formula	symmetry	system	theory	remark	result
ZrTiFe<sub>2</sub>Ir<sub>2</sub>Al<sub>2</sub>	P-4m2	Ru replacing Fe (Ru<sub>Fe</sub>), 1 in 8	r2SCAN meta-GGA	-	ΔE<sub>sub</sub> -1.20 eV
Fe<sub>14</sub>GaGe	Cmmm	neutral missing Fe atom (V<sub>Fe</sub>) (site 1 of 6), 32-atom cell	r2SCAN meta-GGA	-	density of states within about 0.4 eV of the Fermi energy 0.603 states/eV per atom; spin polarization near the Fermi level -42.94 %; total spin magnetic moment of the cell 71.08 Bohr magnetons; maximum local spin moment 2.962 Bohr magnetons
HfPd2Au6	C2/m	(100) surface, 11.7 Å film	TM	-	density of states within about 0.2 eV of the Fermi energy 0.449 states/eV per atom
MgSc<sub>2</sub>InN	P4/mmm	-	r2SCAN meta-GGA	-	density of states within about 0.4 eV of the Fermi energy 0.199 states/eV per atom
HfTi<sub>4</sub>NbN<sub>6</sub>	Pm	Sn replacing Ti (Sn<sub>Ti</sub>) (site 4 of 4), 1 in 8	r²SCAN+SOC	doubtful: it includes the strain energy of another functional's geometry	ΔE<sub>sub</sub> 6.81 eV
Mg4ScZn5	P4/mmm	(110) surface, 9.2 Å film	HSE06 hybrid DFT	-	density of states within about 0.2 eV of the Fermi energy 0.342 states/eV per atom
CaMo<sub>6</sub>Se<sub>8</sub>	R-3	Te replacing Se (Te<sub>Se</sub>) (next to 1 Ca and 3 Mo), 1 in 16	DFT (PBEsol)	-	ΔE<sub>sub</sub> 1.04 eV
KLiMnCl6	P312	-	r2SCAN meta-GGA	-	maximum local spin moment 2.995 Bohr magnetons
mitrofanovite Pt<sub>3</sub>Te<sub>4</sub>	-	-	DFT (PBEsol)	-	density of states within about 0.2 eV of the Fermi energy 0.321 states/eV per atom
NbW3Mo2C3	P3m1	Ti substituting for Nb, 1 in 4	r²SCAN+rVV10	-	density of states within about 0.4 eV of the Fermi energy 0.411 states/eV per atom
Zr<sub>6</sub>FeZn	C2/m	neutral Zn antisite on the Zr site (Zn<sub>Zr</sub>) (13-fold site), 32-atom cell	HSE06 hybrid DFT	doubtful: the cells may be in different spin or electronic states, so their differences needn't come from the stated change	density of states within about 0.4 eV of the Fermi energy 0.741 states/eV per atom; spin polarization near the Fermi level 0.87 %; total spin magnetic moment of the cell 7.971 Bohr magnetons; maximum local spin moment 2.916 Bohr magnetons
CaMo2Ge2C	P4/mmm	N substituting for C, 1 in 4	r2SCAN meta-GGA	-	density of states within about 0.4 eV of the Fermi energy 0.464 states/eV per atom
Nb6Mo5Al	Immm	(001) surface, 20.3 Å film	HSE06 hybrid DFT	-	electron work function 4.83 eV
CrPt<sub>5</sub>	-	(010)-oriented film, about 12 Å thick	PBEsol+SOC	-	density of states within about 0.2 eV of the Fermi energy 1.257 states/eV per atom; maximum local spin moment 2.393 Bohr magnetons; maximum on-site orbital magnetic moment (absolute value) 0.131 Bohr magnetons
Pb<sub>7</sub>S<sub>5</sub>Se<sub>2</sub>	P-1	-	DFT (PBEsol)	doubtful: it relaxed to a cell whose proportions differ from the given one's by over 8%	θ<sub>D</sub> from elastic constants 222.5 K
Sc<sub>8</sub>C<sub>3</sub>N	R-3m	-	DFT (PBEsol)	-	density of states within about 0.4 eV of the Fermi energy 0.737 states/eV per atom